DFT results

LaYO3 (P3m1) / PBE / lattice parameter a 3.812 Å / unit-cell edge length c 6.047 Å / ρ_calc 6.018 g/cc / average nearest-neighbour interatomic distance 2.333 Å / distance from lanthanum to the closest atom in its first coordination shell 2.349 Å / maximum distance from La to its first-shell neighbors 2.618 Å
MgZn3S3Te (P3m1, no. 156), uniaxial ε_[11-20] = +3%, ε_⊥ = 0 / HSE06 / calculated bandgap energy 1.3 eV